First-principles data

Crystal; System; Method; Remark; Tensile (+) or compressive (−) surface stress along the cell's 4.99 Å axis [N/m]; Surface stress τ transverse to the 4.99 Å unit-cell edge (τ > 0 tensile) [N/m]; Magnitude of the shear component of the surface stress along the 4.99 Å axis [N/m]
free-standing α-Ga₂O₃(011̄2) slab (corundum, R3̄c) with 8 cation layers; indexed on a 5.0 × 5.0 × 13.4 Å cell, bare; r2SCAN+rVV10; not checked against measurements; -0.21; 1.56; 0.00